Calculated properties

r2SCAN gives interstitial F in C (Fd-3m) (charge +1) a distance from F to C (the 2 nearest C) of 1.34 Å and a distance from F to C (the 3rd to 4th nearest C) of 1.91 Å.
PBEsol gives a F_i center in zinc-blende silicon carbide (charge +1) (remark: from a small supercell, whose images affect the defect strongly) a distance from F to C (the nearest C) of 1.51 Å, a distance from F to Si (the nearest Si) of 1.66 Å, a distance from F to C (the 2nd nearest C) of 2.28 Å and a distance from F to Si (the 2nd to 3rd nearest Si) of 2.37 Å.